Within r2SCAN+rVV10, the reaction H* → H(g) (desorption of a radical) at a surface Si atom on H-saturated 4H-SiC(0001) (in-plane supercell area 0.98 nm²) is found to have a length of the Si-H bond before it breaks of 1.49 Å.
Within r2SCAN+rVV10, a C atom (in a molecule with no bond to the surface; bonded to 3 H and O) of intact adsorbed MeOH on OH/H-terminated Si(100)-(2×1) (one of each per dimer, all OH on the same side of the dimer row) (coverage = 0.85/nm2) is found to have a shortest bond length C-H of 1.09 Å, a longest bond length C-H of 1.10 Å, a bond length C-O of 1.43 Å and a height above the adsorbate-free surface's top heavy atom of 1.2 Å.
Within transition-state theory on r2SCAN+rVV10, the reaction O-H* + TiCl4 → O-TiCl3* + HCl on Cu2O(100) with 5.6 bridging OH per nm² (a model of copper's native oxide) (1.43 nm² cell, gas at 10 Pa) (remark: this method missed its lab check on sticking probabilities; includes a rearrangement of the surface; other bonds change too; with estimated vibrations) is found to have a log10 of the net rate per site in s⁻¹, ignoring competing reactions (150 °C) of 4.3, a log10 of the net rate per site in s⁻¹, ignoring competing reactions (250 °C) of 4.2, a log10 of the net rate per site in s⁻¹, ignoring competing reactions (350 °C) of 4.2 and a log10 of the net rate per site in s⁻¹, ignoring competing reactions (450 °C) of 4.1.
the loss of one Cl atom from adsorbed Si2Cl6 to the Ni/Si-terminated NiSi(111) surface, leaving SiCl2SiCl3* and Cl* was studied in rev-vdW-DF2 (remark: this method missed its lab check), where its activation barrier from the adsorbed reactant equals 0.41 eV and its energy of the transition state relative to the gas-phase reactant equals -0.13 eV.
the aqueous-phase reaction of H2O with SiH2(OH)-SiF3 (Si cluster model) that breaks the Si-Si bond (associative pathway in pure water, 3 extra explicit H2O) was studied in LC-ωPBE-D3(BJ)/SMD//B3LYP-D4 (remark: this method missed its lab check), where its Gibbs energy barrier at 25 °C (largest rise from the reactants or any minimum reached first) equals 61.7 kJ/mol and its log10 of the Eyring rate per bond in s⁻¹ (25 °C, in pure water) equals 2.0.
An O atom (bonded to 3 In and 1 Ga; to 2 In and 1 Ga without the defect; 2.66 Å from the defect) at an O vacancy holding two H (charge +2; as one H on metal and a hydroxyl; the missing O was bonded to 2 In and 1 Ga; nearest metals Ga at 1.8 Å, In at 2.3 Å, In at 2.4 Å, Ga at 3.2 Å and In at 3.4 Å) in reduced-density amorphous InGaZnO4 (ρ = 5.24 g cm⁻³) was studied in r²SCAN (remark: such values missed their lab check; a learned potential made the glass; the sign means little, as η is near 1), where its quadrupole coupling C_Q of ¹⁷O equals 2.73 MHz and its field-gradient asymmetry η equals 0.95.
Within PBE0-D3(BJ)//ωB97X-D3(BJ), the gas-phase dissociative ionization e⁻ + TeHI → TeI⁺ + H + 2 e⁻ (remark: not checked against measurements) is found to have a thermochemical threshold energy at 0 K of 10.81 eV.
Y single atom + V_Se(top) in free-standing 1H-MoSe2 monolayer was studied in r2SCAN+rVV10 (remark: this method missed its lab check), where its binding energy (at its deepest site, against the free atom, positive if bound) equals 5.86 eV, its energy relative to the free atom (at the transition state for passing through) equals -0.88 eV, its energy relative to bulk Y (at its deepest site) equals -1.52 eV, its energy relative to bulk Y (at the transition state for passing through) equals 3.45 eV, its energy relative to an adatom on the pristine sheet (at its deepest site) equals -3.70 eV and its energy relative to an adatom on the pristine sheet (at the transition state for passing through) equals 1.28 eV.
Vacancy-mediated Ti diffusion on the Ga sublattice in β-Ga2O3 (C2/m) (path: the lowest for long-range travel along one line, charge -2) was studied in HSE (remark: not checked against measurements), where its lowest principal value of the saddle's elastic dipole less the ground state's orientation average (positive if it expands the crystal) equals -3.9 eV, its middle principal value of the saddle's elastic dipole less the ground state's orientation average (positive if it expands the crystal) equals 10.8 eV and its highest principal value of the saddle's elastic dipole less the ground state's orientation average (positive if it expands the crystal) equals 12.1 eV.
polar orthorhombic (space group No. 29, Pca2_1) HfO2 containing Mo on 6.25% of cation sites and compensating cation-site vacancies on 3.12% of cation sites (fully relaxed (zero stress), one Hf29Mo2O64 SQS realization, single ferroelectric domain, Voigt axes 1 ∥ long lattice vector and 3 ∥ P counted from fluorite) was studied in HSE (remark: not checked against measurements), where its piezoelectric constant d33 equals -2.9 pm/V, its piezoelectric constant d31 equals -13.0 pm/V, its piezoelectric constant d32 equals -3.5 pm/V, its piezoelectric constant d15 equals -7.5 pm/V, its piezoelectric constant d24 equals 2.6 pm/V and its piezoelectric constant d33,f of a clamped film (along c) equals -6.06 pm/V.
The reaction [C4H9S]* + Ru(EtCp)2 → EtCp* + [C4H9S]Ru(EtCp) (Ru(EtCp)2 = bis(ethylcyclopentadienyl)ruthenium) at a full inhibitor layer of butanethiol (bound by BuSH → C4H9S* + ½ H2; 5.9 per nm²), less one molecule per cell, on bare Mo(110) (1.54 nm² cell) was studied in optB88-vdW//r2SCAN+rVV10 (remark: not checked against measurements; a structure isn't fully relaxed; from a constrained structure, not a true saddle), where its transition-state energy (relative to the separated reactants) equals 4.45 eV and its activation barrier (from the adsorbed state) equals 5.32 eV.
Within r²SCAN, an O atom (bonded to 1 In and 3 Zn; 3.69 Å from the defect) at interstitial H (charge -1; as a hydroxyl; nearest metals Zn at 2.4 Å, In at 2.5 Å, Zn at 2.7 Å, Zn at 2.7 Å and In at 2.9 Å) in amorphous In-Ga-Zn oxide (In:Ga:Zn = 2:1:2) (remark: not checked against measurements; a learned potential made the glass; metals trap two of the electrons, and in HSE06 such forms are almost never as stable as charge +1; includes a lasting rearrangement of the glass; without the cell's charged background, about 0.2 eV higher per unit of positive charge; with the core hole its sign may differ) is found to have an initial-state O 1s binding-energy shift (relative to its element's mean in the defect-free film) of -0.22 eV and an initial-state O 1s binding-energy shift (relative to the same atom without the defect) of 0.07 eV.
Within HSE06 on r2SCAN+rVV10 geometries, the Ta_Nb point defect in R3c LiNbO3, located at the 180° domain wall with wall plane (11-20) (on the Y wall with the defect in charge state 0 at (0.5, 0.5, 0.5) of the paraelectric parent's rhombohedral cell, one defect every 82 Å² of wall) (remark: not checked against measurements) is found to have a barrier for the wall to step through the defect (easier direction) of 0.169 eV, a barrier for the wall to step through the defect (harder direction) of 0.171 eV, a highest overall climb for the wall to pass the defect (easier direction) of 0.270 eV, a highest overall climb for the wall to pass the defect (harder direction) of 0.270 eV and a barrier for the same area of wall without the defect of 0.219 eV.
gaseous MoHF (name: fluorohydridomolybdenum) was studied in ωB97X-D3(BJ), where its Mo-H distance equals 1.717 Å, its Mo-F distance equals 1.877 Å and its F-Mo-H angle equals 118 degrees.
Within PBE0-D3(BJ)//ωB97X-D3(BJ), the exchange reaction MoOCl4(g) + AlH(CH3)2(g) → MoH(O)Cl3(g) + Al(CH3)2Cl(g) (remark: not checked against measurements; a lower saddle may exist) is found to have a transition-state enthalpy at 298 K (relative to the separated reactants, singlet path, step 2 of 2) of -112.1 kJ/mol.
Within RPBE//rev-vdW-DF2, the reaction Ti(CH3CH(CH3)O)3* → Ti(CH3CH(CH3)O)2* + CH3CH(CH3)O* on Al-terminated γ-TiAl(110) (remark: this method puts whole depositions too far uphill; may include the slab's own magnetism) is found to have a reaction energy (each species adsorbed separately) of 0.47 eV.